First-principles data

The reaction [C4H9S]* + MoO2(acac)2 → acac* + [C4H9S]MoO2(acac) (MoO2(acac)2 = bis(acetylacetonato)dioxomolybdenum) at a full inhibitor layer of butanethiol (bound by BuSH → C4H9S* + ½ H2; 5.6 per nm²), less one molecule per cell, on bare TiN(100) (1.78 nm² cell, gas at 10 Pa) was studied in transition-state theory on r²SCAN+rVV10 (remark: not checked against measurements; a higher saddle may lie on the way; a structure isn't fully relaxed; from a constrained structure, not a true saddle; its electronic state is in doubt; the reference layer relaxed to a lower form; with estimated vibrations), where its activation energy for reaction out of the adsorbed state from the Arrhenius equation at 250 °C equals 2.60 eV, its log10(A / s⁻¹) for the reaction from the adsorbed state at 250 °C equals 10.4 and its decadic logarithm of the rate coefficient in s⁻¹ for reaction out of the adsorbed state at 250 °C equals -14.7.

Within transition-state theory on r²SCAN+rVV10, the reaction Hf(MeCp)2Me(OMe) → C14H19HfO* + H* (by C-H scission; Hf(MeCp)2Me(OMe) = methoxo(methyl)bis(methylcyclopentadienyl)hafnium) on Ru(0001), with a full layer of H in fcc hollows (1.01 nm² cell, gas at 10 Pa) (remark: this method missed its lab check on sticking probabilities; another reaction may be faster) is found to have a log10(k_−1/s⁻¹) for the reverse step at 250 °C of 9.9 and a log10 of the reaction probability per surface collision at 250 °C of -12.4.

The reaction SiH(NMe2)3 → Si(NMe2)3* + H* (SiH(NMe2)3 = tris(dimethylamino)silane) at a full inhibitor layer of aniline (bound by aniline → C6H6N* + ½ H2; 2.7 per nm²) on clean (110) facet of W (1.48 nm² surface unit cell) was studied in r²SCAN+rVV10, where its Si–H distance of the forming or breaking bond in the activated complex equals 2.34 Å and its H–W distance of the forming or breaking bond in the activated complex equals 2.04 Å.

Within rev-vdW-DF2//r²SCAN+rVV10, the reaction O-H* + Hf(NMe2)4 → O-Hf(NMe2)3* + HNMe2 (Hf(NMe2)4 = tetrakis(dimethylamido)hafnium) at a full inhibitor layer of phenylphosphonic acid (bound by PhPO3H2 + OH* → PC6H5O3* + H* + H2O; 3.3 per nm²) on OH-terminated amorphous HfO2 (6.7 OH nm⁻²) (1.19 nm² surface unit cell) (remark: not checked against measurements; a lower path may exist; one patch of a glass that a learned potential made) is found to have an ETS − E(separated reactants) of 1.87 eV, an activation barrier from the adsorbed state of 2.70 eV and a ΔETS = ETS(with inhibitor) − ETS(without inhibitor), best site on each surface of 3.54 eV.